Simulation summary

## anatase TiO2 (I41/amd), Mn on Ti's site, charge -2, spin 5/2, about D2d symmetry, nucleus: O with 2 Ti at 1.86 to 1.87 Å and 1 Mn at 2.19 Å, 2.19 Å from the atom with the most spin, mean of 2 alike
HSE06 results
¹⁷O Fermi contact term: -7.62 MHz
¹⁷O anisotropic HFCC A_aniso (A∥ = A_iso + 2A_aniso): -1.19 MHz
local spin population from Voronoi analysis: 0.051 electrons
N_s↑ − N_s↓ in the atom's PAW sphere: 0.004 electrons
p-orbital spin population in the atom's PAW sphere: 0.025 electrons

## ordered AlSb0.5As0.5 (P-4m2, #115), B on the Sb site, chemically ordered alloy, elemental reservoirs (Δμ_i = 0 for all species)
HSE06 results
remark: not converged with the cell's size; not checked against measurements
formation energy (charge -1, Fermi level at VBM): 3.36 eV

## alpha-Al2O3, Zn on the Al site adjacent to Zn on the Al site, charge -1, spin 1/2, about C1 symmetry, nucleus: O with 3 Al at 1.82 to 1.93 Å and 1 Zn at 1.92 Å, 3.91 Å from the atom with the most spin
HSE06 results
remark: HSE06, which gave the structure, may spread the hole too far
smallest-magnitude principal value of the ¹⁷O hyperfine tensor: -2.43 MHz
intermediate-magnitude principal value of the ¹⁷O hyperfine tensor: -2.50 MHz
principal component of A(¹⁷O) with the largest absolute value: -25.8 MHz
core correction A_1c to the ¹⁷O Fermi-contact hyperfine coupling: 6.31 MHz

## tetragonal P4mm BaTiO3 (001) grown on a SrO-terminated SrRuO3(001) bottom electrode and capped with a Pd(001) top electrode, in short circuit, film 17 cation planes thick, TiO2-terminated, cubic perovskite SrRuO3 and fcc Pd both strained to fit the film, abrupt interfaces and a single domain, polarized downward
LDA on r²SCAN+rVV10 geometries results
remark: not checked against measurements; sensitive to spin; a band edge is near the Fermi level in r2SCAN+rVV10, so carriers may spill into the film
out-of-plane E-field in the film (negative if depolarizing): -1.2 MV/cm

## reaction Al(iPr-amd)(C2H5)2* → Al(C2H5)2* + iPr-amd* on Al-terminated NiAl(100), iPr-amd: N,N'-diisopropylacetamidinate
r²SCAN+rVV10//rev-vdW-DF2 results
remark: the same calculation in rev-vdW-DF2 missed its lab check
saddle-point energy with respect to the gaseous reactant: -1.88 eV

## amorphous In-Zn mixed oxide with a molar In-to-Zn ratio of 2:1, In atom (bonded to 5 O; 3.84 Å from the defect) at an O vacancy (charge +2; the missing O was bonded to 3 In; nearest metals In at 2.3 Å, In at 2.7 Å, In at 2.8 Å, Zn at 2.9 Å and Zn at 3.0 Å)
r2SCAN results
remark: such values missed their lab check, which had only other elements; a learned potential made the glass; includes a lasting rearrangement of the glass
¹¹⁵In quadrupolar coupling constant C_Q: 340 MHz
η_Q: 0.39

## Ru (Fm-3m, #225), tensile axis ∥ [110], all other σ_ij = 0
r2SCAN results
remark: past the first instability in r2SCAN
lowest normal-mode frequency of a small supercell at tensile strain ε = 5% (centre-of-mass translations omitted, negative for an unstable mode): -0.60 THz
lowest normal-mode frequency of a small supercell at tensile strain ε = 7.5% (centre-of-mass translations omitted, negative for an unstable mode): -2.46 THz
lowest normal-mode frequency of a small supercell at tensile strain ε = 12.5% (centre-of-mass translations omitted, negative for an unstable mode): -4.01 THz

## the reaction Hf(N(CH3)2)3(Cp)* → Hf(N(CH3)2)2(Cp)* + N(CH3)2* on Si-terminated HfSi(210) (axes b < c < a)
RPBE//rev-vdW-DF2 results
remark: DFT didn't follow the whole path; the reactant is unbound in this method, so this means little
activation energy from the adsorbed reactant: 0.63 eV

## (101)-oriented alpha-cristobalite SiO2 with a silanol number of 4.9 OH/nm2 (all single silanols), reaction O-SiH2(SiH3)* + H2O → O-SiH2(OH)* + SiH4 (co-reactant's ligand exchange; following O-H* + Si3H8 → O-SiH2(SiH3)* + SiH4; the grafted Si is bonded to one O of the surface), calculated in a cell of 1.63 square nanometers
transition-state theory on RPBE//r²SCAN+rVV10 results
remark: r2SCAN+rVV10 missed its lab check on barriers
log10 of the gas-surface reaction rate per available site (s⁻¹) at a reactant partial pressure of 1 Torr and 100 °C: -16.2
log10 of the gas-surface reaction rate per available site (s⁻¹) at a reactant partial pressure of 1 Torr and 200 °C: -12.6
log10 of the gas-surface reaction rate per available site (s⁻¹) at a reactant partial pressure of 1 Torr and 300 °C: -10.2
log10 of the gas-surface reaction rate per available site (s⁻¹) at a reactant partial pressure of 1 Torr and 400 °C: -8.6
log10 of the rate constant (s⁻¹) for reaction from the adsorbed state at 100 °C: -8.9
log10 of the rate constant (s⁻¹) for reaction from the adsorbed state at 200 °C: -4.6

## bare (0001)-oriented cobalt surface, surface Co atom (bonded to 9 Co, and to C of the adsorbate; 0.1 Å above the adsorbate-free surface's top heavy atom) beside intact adsorbed W(CO)6, areal coverage of 1.19 per square nanometer
PBEsol ΔSCF on r²SCAN+rVV10 geometries results
remark: its lab check passed, but had no case like this; at best metastable, as a reacted form is lower; about the mean of a spin-split line
Co 2p3/2 BE shift from the substrate signal: 0.08 eV

## aqueous [Cu(C6H5O3)(H2O)] complex, distorted T-shaped, singlet, ligand bound by 1 carbonyl O and 1 phenolic O; ligand, in any protonation state: maltolate
ωB97M-V/SMD//B3LYP-D4 with no outer waters results
highest occupied molecular orbital (HOMO) energy: -7.903 eV
E(LUMO) (may correspond to a diffuse state): 0.622 eV
gas-to-solution transfer energy (continuum solvent model): -78.3 kJ/mol
molecular electric dipole moment: 3.20 D

## tetragonal PbTiO3 (P4mm, #99), Se on the O site, Wyckoff 1b site, 1-fold coordinated by Ti, mean neighbour distance 1.76 Å
r²SCAN with HSE06 band edges results
remark: an unsure finite-size correction; such peaks were too low in GaN
emission peak energy for radiative electron capture in charge state +6: 1.76 eV

## MoN (Pnma, #62), Zr diffusing by the vacancy mechanism, on the Mo site, paired with a V_Mo, axes b < c < a
optB86b-vdW on r²SCAN geometries results
remark: not checked against measurements; the perfect host can distort, which makes this less sure; a structure wasn't relaxed in its final electronic state; activation energies built on it missed their lab check
activation energy for migration in the [010] direction: 3.34 eV
upper estimate of the hopping barrier for two-dimensional migration within the (100) plane: 3.41 eV
upper bound on the barrier to 3D long-range migration, E_m: 3.41 eV
highest transition-state energy among the impurity hops, referenced to the ground-state impurity–vacancy complex: 2.58 eV

## cubic Y2O3 (Ia-3, #206), Al on the Y site, Y site with O coordination number 6 and average bond distance 2.28 Å, supercell moment 1 μB for charge +1, 0 μB for charge 0
HISS results
remark: the host also self-traps holes; such barriers missed their lab check, and real ones can be far lower
Marcus barrier for hole capture in charge state 0: 0.00 eV

## polar orthorhombic (Pca21) ZrO2 with Sn on 6.25% of the cation sites, (001) film at -2% biaxial strain, one quasi-random Zr30Sn2O64 cell, uniform polarization reversal with the polar and spacer layers swapping roles
LDA results
remark: the same calculation in r2SCAN+rVV10 missed its lab check; real films switch at far lower fields
homogeneous-switching coercive field from the path's steepest slope, forward: 10.9 MV/cm
E_c (intrinsic, max. path slope, backward): 10.8 MV/cm

## m-HfO2, Se on the O site, charge +1, spin 1/2, on the O site with 3 Hf at a mean 2.08 Å, about C1 symmetry, nucleus: Se with 2 O at 2.44 to 2.55 Å and 4 Hf at 2.49 to 2.91 Å, part of the defect and with the most spin
HSE06 results
remark: this charge is never the stable one; the isotropic part lacks core polarization; in a test radical the isotropic part was over 25% off the all-electron value
isotropic ⁷⁷Se hyperfine coupling constant: 12.9 MHz
⁷⁷Se anisotropic HFCC A_dip (A∥ = A_iso + 2A_dip): 324 MHz